First-principles data

According to HSE06 on r²SCAN geometries, InAs (F-43m) with Te on 3.7% of the As sites (6.6×10²⁰ cm⁻³) (periodic array of neutral dopants, at the undoped r2SCAN+rVV10 lattice, no spin-orbit coupling) (remark: not checked against measurements) has a band velocity relative to the undoped band's (corrected for the array's band folding, at the Fermi surface) of 1, a spectral weight kept by the unfolded band (at the Fermi surface) of 99 %, a share of the band on Te (at the Fermi surface) of 1.8 % and a share of the band on the replaced atom before doping (at the Fermi surface) of 1.5 %.
According to TASK on r²SCAN geometries, Be-substituted InGaZnO4 (R3m, 25% of the Zn sublattice, 3.1×10²¹ cm⁻³) (crystal with separate Ga and Zn layers, neutral dopants in a periodic supercell, undoped r2SCAN lattice parameters, without SOC) (remark: not checked against measurements) has a band velocity relative to the undoped band's (corrected for the array's band folding, conduction band, at the level that one electron per dopant would reach) of 0.97, a spectral weight kept by the unfolded band (conduction band, at the level that one electron per dopant would reach) of 95 %, a share of the band on Be (conduction band, at the level that one electron per dopant would reach) of 0.6 % and a share of the band on the replaced atom before doping (conduction band, at the level that one electron per dopant would reach) of 1.9 %.
At the HSE06 on r²SCAN geometries level, In-doped SiGe (F-43m, 8.7×10²⁰ cm⁻³, 3.7% of Si sites substituted) (ordered alloy, periodically repeated neutral dopants, lattice constants fixed at the undoped r2SCAN values, no SOC) (remark: not checked against measurements) shows a band velocity relative to the undoped band's (corrected for the array's band folding, at the Fermi surface) of 0.99, a spectral weight kept by the unfolded band (at the Fermi surface) of 73 %, a share of the band on In (at the Fermi surface) of 9.4 % and a share of the band on the replaced atom before doping (at the Fermi surface) of 1.5 %.
At the TASK on r²SCAN geometries level, Te-doped InAs (F-43m, 5.6×10²⁰ cm⁻³, 3.12% of As sites substituted) (neutral dopants in a periodic supercell, lattice constants fixed at the undoped r2SCAN+rVV10 values, without SOC) (remark: not checked against measurements) shows a band velocity relative to the undoped band's (corrected for the array's band folding, at the Fermi surface) of 1, a spectral weight kept by the unfolded band (at the Fermi surface) of 99 %, a share of the band on Te (at the Fermi surface) of 1.8 % and a share of the band on the replaced atom before doping (at the Fermi surface) of 1.3 %.